First-principles data

harmonic transition-state theory on optB88-vdW//rev-vdW-DF2 gives CH<sub>2</sub>CHC(O)CHCHCCH* → CHCHC(O)CHCHCCH* + H* on Mo(110) (remark: the same calculation in rev-vdW-DF2 missed its lab check on barriers) a log10 of the rate constant of the forward reaction in s⁻¹ at 200 °C of 7.2, a log10 of the rate constant of the forward reaction in s⁻¹ at 300 °C of 8.2, a log10 of the rate constant of the forward reaction in s⁻¹ at 400 °C of 8.9, a common logarithm of the rate constant of the back reaction in s⁻¹ per site, at 300 °C and unit coverages of 2.6 and a log10 of the reactive sticking coefficient at 300 °C of 0.0.

harmonic transition-state theory on optB88-vdW//rev-vdW-DF2 gives CHC(a) → CH(a) + C(a) on the ruthenium (0001) surface (remark: the same calculation in rev-vdW-DF2 missed its lab check on barriers) a log10 of the rate constant of the forward reaction in s⁻¹ at 200 °C of 2.2, a log10 of the rate constant of the forward reaction in s⁻¹ at 300 °C of 4.0, a log10 of the rate constant of the forward reaction in s⁻¹ at 400 °C of 5.4 and a common logarithm of the rate constant of the back reaction in s⁻¹ per site, at 300 °C and unit coverages of 1.1.